Simulation summary

According to hybrid DFT (HSE06), rhombohedral CsNbF<sub>6</sub> [#148] has a calculated minimum direct band gap of 7.69 eV.

At the r2SCAN+rVV10 level, Na4CuAgAs2 [Pmma] shows a DOS effective mass of electrons m<sub>de</sub> of 0.46 m0, an electron effective mass in the lightest direction of 0.14 m0, an effective electron mass m<sub>n</sub>* in the direction of largest mass of 0.87 m0, an energy of the next band above the CBM at the same k-point, relative to the CBM of 0.08 eV, a hole density-of-states effective mass of 0.98 m0 and a hole effective mass in the lightest direction of 0.15 m0.

According to r2SCAN+rVV10, from the Fermi surface, Ba2AcAu3Si3 [P63/mmc] has a directionally averaged Drude plasma energy of 3.85 eV.

At the r2SCAN+rVV10 level, Ca3C2H2(CN2) [Cm] shows an enthalpy of formation of -0.65 eV per atom.

According to rev-vdW-DF2, AlOI [Pmmn] has a ρ of 4.87 g/cm³ and an energy relative to the most stable decomposition products of 174 meV atom⁻¹.

At the hybrid DFT (HSE06) level, TlFeSe2 [C2/m] shows a calculated minimum direct band gap of 1.99 eV.

At the r2SCAN+rVV10 level, orthorhombic Na<sub>2</sub>Zn [#62] shows an enthalpy of formation of 0.10 eV per atom.

At the DFT (r2SCAN) level, hexagonal Si<sub>5</sub>N<sub>7</sub> [#174] shows a mean atomic volume of 10.2 A^3/atom.

According to mBJ, orthorhombic AgBiSBr<sub>2</sub> [#63] has a calculated mBJ band gap indirectness (E<sub>dir</sub> − E<sub>g</sub>) of 0.00 eV.

At the DFT (PBE) level, hexagonal MoBeB<sub>4</sub> [#191] shows a magnetization M of 0.00 μ_B/atom.

According to the Bethe-Salpeter equation (on r2SCAN's bands), KBaCePaO6 [F-43m] has a S<sub>1</sub> exciton binding energy (BSE) of 0.827 eV and a ΔE<sub>ST</sub> of 222.9 meV.

According to DFT (r2SCAN), cubic NaLiBa<sub>2</sub>F<sub>6</sub> [#225] (remark: without LO-TO splitting) has a highest Γ-point phonon frequency of 446 cm-1.

According to r2SCAN+rVV10, hexagonal Cs<sub>6</sub>HgTe<sub>4</sub> [#186] has a magnetization M of 0.00 μ_B/atom.

According to DFT (r2SCAN), hexagonal CaThGa<sub>4</sub> [#191] has a 300 K resistivity of 8-nm-wide square nanowires calculated with the r²SCAN functional of 68.3 micro-ohm cm.

According to r2SCAN+rVV10, tetragonal MgZrNi<sub>2</sub>Bi<sub>2</sub> [#115] has an enthalpy of formation of -0.41 eV per atom.

According to r2SCAN, from the optical spectrum, hexagonal Li<sub>2</sub>Sb [#189] has a plasma frequency ω<sub>p</sub> of the free electrons of 5.01 eV.